4H-SiC (space group P63mc), B at the Si position neighboring Cl at the C position, 4H polytype, charge +1, spin 1/2, on the hexagonal site of C and the quasi-cubic site of Si, about C1 symmetry, nucleus: Si with 3 C at 1.83 Å, 1 Cl at 2.48 Å and 3 Si at 2.64 Å, with the most spin | PBEsol on HSE06 geometries (remark: the isotropic part lacks core polarization) | isotropic ²⁹Si hyperfine coupling a: -73.8 MHz | axial ²⁹Si hyperfine coupling b (A∥ = a + 2b): -38.6 MHz
β-Si3N4 (space group P63/m), Si on N's site next to Ti on Si's site, charge +3, spin 1, on the N site with 3 Si at a mean 1.74 Å, about Cs symmetry, nucleus: Si with 4 N at 1.70 to 1.76 Å, 2.8 Å from the atom with the most spin | PBEsol on HSE06 geometries (remark: the isotropic part lacks core polarization) | isotropic ²⁹Si hyperfine coupling a: -1.79 MHz | axial ²⁹Si hyperfine coupling b (A∥ = a + 2b): -0.65 MHz
zircon-type HfSiO4, B at the Si position neighboring a Si antisite on the Hf site, charge -2, spin 1/2, about Cs symmetry, nucleus: Si with 3 O at 1.75 to 1.80 Å, part of the defect and with the most spin | PBEsol on HSE06 geometries (remark: the isotropic part lacks core polarization) | isotropic ²⁹Si hyperfine coupling a: -2378 MHz | axial ²⁹Si hyperfine coupling b (A∥ = a + 2b): -44.4 MHz
diamond cubic Si (space group Fd-3m), Se substitutional neighboring a Te substitutional, charge +1, spin 1/2, about C3v symmetry, nucleus: Si with 4 Si at 2.35 to 2.36 Å, 3.87 Å from the atom with the most spin, mean of 3 alike | PBEsol on HSE06 geometries (remark: probably depends on the cell's size; sensitive to the k-mesh; the isotropic part lacks core polarization) | isotropic ²⁹Si hyperfine coupling a: -11.9 MHz | axial ²⁹Si hyperfine coupling b (A∥ = a + 2b): -0.51 MHz